First-principles data

We ran HISS on N-decorated O vacancy near the interface of amorphous Al2O3 on amorphous InGaZnO4 (1.4 Å into the a-Al2O3 from interface 2) (remark: one site in one model; a metastable level in HSE06; the same calculation in HSE06 missed its lab check) and found that its transition level above valence band of amorphous InGaZnO4 (+2/+1) is 1.84 eV and its transition level above valence band of amorphous InGaZnO4 (+1/0) is 1.04 eV.

We ran r²SCAN+rVV10 on one Ne atom in Si3N4 with an amorphous structure (site of lowest insertion energy in one supercell, nearest atom of the unperturbed glass 2.59 Å from its center, tightest contact Ne–N 2.63 Å, thermal motion neglected) (remark: a learned potential made the glass) and found that its harmonic wavenumber of the guest with the glass held still (highest mode) is 220 cm-1, its harmonic wavenumber of the guest with the glass held still (2nd highest mode) is 180 cm-1 and its harmonic wavenumber of the guest with the glass held still (3rd highest mode) is 90 cm-1.

When oxygen vacancy (V_O) in amorphous indium gallium zinc oxide with In:Ga:Zn = 2:1:3 (over 27 sampled electron-trap-capable sites, EC − EF = 0 eV) is calculated with HSE06 (relaxed in HSE06) (remark: a learned potential made the glass; not checked against measurements), the share of sites whose stable charge is +2 is 78 % and the share of sites whose stable charge is 0 is 22 %.

We ran ωB97M-V/SMD//B3LYP-D4 on TS2 for Si–O bond cleavage in Si(OH)F2-OSiH3 (SiO2 cluster model) by aqueous OH⁻ (3 further explicit waters, etchant at 1 mol/L, associative path; at this point: Si-O breaks) and found that its Si-O Wiberg bond order (bond to the leaving group) is 0.14, its intrinsic atomic orbital charge on the central Si is 2.01 e and its intrinsic atomic orbital charge on the leaving O is -1.03 e.

We ran HSE06 on r²SCAN geometries on a Ga atom (bonded to 4 O; 3.98 Å from the defect) at an O vacancy holding one H (charge -1; as H on metal; the missing O was bonded to 1 In, 1 Ga and 2 Zn; nearest metals Zn at 1.6 Å, In at 2.0 Å, In at 2.2 Å, Zn at 2.3 Å and Ga at 3.0 Å) in amorphous In-Ga-Zn oxide (In:Ga:Zn = 4:2:3) (remark: such values missed their lab check; a learned potential made the glass; it may ionize in a larger cell; metals trap two of the electrons, and in HSE06 such forms are almost never as stable as charge +1) and found that its quadrupole coupling C_Q of ⁷¹Ga is -14.7 MHz.

When the reaction O-H* + Ru(tmm)(CO)3 → O-Ru(CO)3(tmm·H)* (Ru(tmm)(CO)3 = tricarbonyl(trimethylenemethane)ruthenium) at a full inhibitor layer of CF3COOH (bound by CF3COOH + OH* → C2O2F3* + H2O; 3.4 per nm²), less one molecule per cell, on a-SiO2 slab with 4.1 surface OH per nm² (simulation cell cross-section 1.45 nm²) is calculated with rev-vdW-DF2//r²SCAN+rVV10 (remark: not checked against measurements; from a constrained structure, not a true saddle; one patch of a glass that a learned potential made; the slab has a lower form), the transition-state energy (relative to the separated reactants) is 0.82 eV, the activation barrier (from the adsorbed state) is 1.35 eV and the shift of the transition-state energy by the inhibitor (inhibited less uninhibited surface, each at its best site) is 0.58 eV.

We ran r²SCAN on polar orthorhombic (Pca21) Hf0.5Zr0.5O2 with Ga on 6.25% of the cation sites and compensating vacancies on 1.56% of the O sites (one Hf15Zr15Ga2O63 quasi-random supercell as a single-domain (001) film, equibiaxial strain of +2%, Voigt axes set with 1 on the long axis and 3 on the polarization vector counted from the fluorite structure) (remark: not checked against measurements) and found that its piezoelectric constant e33 is -1.92 C/m², its piezoelectric constant e31 is -3.35 C/m², its piezoelectric constant e32 is -1.92 C/m², its piezoelectric constant e15 is -0.67 C/m² and its piezoelectric constant e24 is 0.59 C/m².

We ran one-shot HSE06 on r²SCAN+rVV10 orbitals and geometries on a freestanding (101)-oriented HfO2 thin film 4 cation layers thick, cut from the ferroelectric orthorhombic Pca2_1 phase (polar c axis, 36 Å² surface cell with 3 H2O adsorbed per face and 1 H⁺ moved from the P+ face to the P− face) (remark: not checked against measurements; sensitive to the arrangement of H; the k-mesh can miss a band edge) and found that its ionisation energy (polarization's positive face) is 7.63 eV, its ionisation energy (polarization's negative face) is 6.48 eV, its electron affinity (polarization's positive face) is 1.98 eV, its electron affinity (polarization's negative face) is 0.82 eV and its computed band gap (counting any surface states) is 5.7 eV.